Simulation summary

Task: estimate the r2SCAN+U result for the manganese scandium oxide MnSc2O4 (Fd-3m, cubic).
Answer: vibrational free energy (50 K) 66 meV/atom, vibrational free energy (100 K) 65 meV/atom, vibrational free energy (200 K) 57 meV/atom, vibrational free energy (298 K) 43 meV/atom, vibrational free energy (600 K) -38 meV/atom and vibrational free energy (1000 K) -200 meV/atom

Task: estimate the r2SCAN+U+rVV10 result for the potassium vanadium bromide K3VBr6 (R-3c, rhombohedral).
Answer: vibrational free energy (50 K) 19 meV/atom, vibrational free energy (100 K) 12 meV/atom, vibrational free energy (200 K) -17 meV/atom, vibrational free energy (298 K) -57 meV/atom, vibrational free energy (600 K) -226 meV/atom and vibrational free energy (1000 K) -509 meV/atom

Q: What does r2SCAN+rVV10 give for germanium monoselenide (GeSe) (R-3m, rhombohedral)?
A: The vibrational free energy (50 K) is 25 meV/atom, the vibrational free energy (100 K) is 20 meV/atom, the vibrational free energy (200 K) is -3 meV/atom, the vibrational free energy (298 K) is -38 meV/atom, the vibrational free energy (600 K) is -187 meV/atom and the vibrational free energy (1000 K) is -445 meV/atom.

Task: estimate the r²SCAN result for Ag3P11 (Cm).
Answer: vibrational free energy (50 K) 47 meV/atom, vibrational free energy (100 K) 44 meV/atom, vibrational free energy (200 K) 29 meV/atom, vibrational free energy (298 K) 5 meV/atom, vibrational free energy (600 K) -107 meV/atom and vibrational free energy (1000 K) -314 meV/atom

Q: What does r²SCAN give for TaON (I41md)?
A: The vibrational free energy (50 K) is 72 meV/atom, the vibrational free energy (100 K) is 70 meV/atom, the vibrational free energy (200 K) is 61 meV/atom, the vibrational free energy (298 K) is 44 meV/atom, the vibrational free energy (600 K) is -42 meV/atom and the vibrational free energy (1000 K) is -211 meV/atom.

Task: estimate the r²SCAN result for potassium triniobate (KNb3O8) (Cmcm, orthorhombic).
Answer: vibrational free energy (50 K) 67 meV/atom, vibrational free energy (100 K) 65 meV/atom, vibrational free energy (200 K) 55 meV/atom, vibrational free energy (298 K) 37 meV/atom, vibrational free energy (600 K) -55 meV/atom and vibrational free energy (1000 K) -230 meV/atom

Task: estimate the r²SCAN result for huntite-type YGa3(BO3)4 (R32).
Answer: vibrational free energy (50 K) 101 meV/atom, vibrational free energy (100 K) 100 meV/atom, vibrational free energy (200 K) 94 meV/atom, vibrational free energy (298 K) 82 meV/atom, vibrational free energy (600 K) 17 meV/atom and vibrational free energy (1000 K) -121 meV/atom

Task: estimate the r²SCAN result for chalcopyrite copper gallium selenide.
Answer: vibrational free energy (50 K) 28 meV/atom, vibrational free energy (100 K) 24 meV/atom, vibrational free energy (200 K) 2 meV/atom, vibrational free energy (298 K) -30 meV/atom, vibrational free energy (600 K) -172 meV/atom and vibrational free energy (1000 K) -420 meV/atom

Q: What does r2SCAN+rVV10 give for tsumoite (bismuth monotelluride)?
A: The vibrational free energy (50 K) is 13 meV/atom, the vibrational free energy (100 K) is 3 meV/atom, the vibrational free energy (200 K) is -33 meV/atom, the vibrational free energy (298 K) is -80 meV/atom, the vibrational free energy (600 K) is -271 meV/atom and the vibrational free energy (1000 K) is -584 meV/atom.

Q: What does r²SCAN give for the samarium titanium oxide Sm2TiO5 (Pnma, orthorhombic)?
A: The vibrational free energy (50 K) is 63 meV/atom, the vibrational free energy (100 K) is 62 meV/atom, the vibrational free energy (200 K) is 52 meV/atom, the vibrational free energy (298 K) is 35 meV/atom, the vibrational free energy (600 K) is -54 meV/atom and the vibrational free energy (1000 K) is -228 meV/atom.

Q: What does r²SCAN give for BaCu2Se2 (I4/mmm)?
A: The vibrational free energy (50 K) is 18 meV/atom, the vibrational free energy (100 K) is 10 meV/atom, the vibrational free energy (200 K) is -20 meV/atom, the vibrational free energy (298 K) is -61 meV/atom, the vibrational free energy (600 K) is -234 meV/atom and the vibrational free energy (1000 K) is -522 meV/atom.

Q: What does r²SCAN give for the yttrium cobalt germanide YCoGe2 (Cmcm, orthorhombic)?
A: The vibrational free energy (50 K) is 31 meV/atom, the vibrational free energy (100 K) is 27 meV/atom, the vibrational free energy (200 K) is 9 meV/atom, the vibrational free energy (298 K) is -21 meV/atom, the vibrational free energy (600 K) is -154 meV/atom and the vibrational free energy (1000 K) is -390 meV/atom.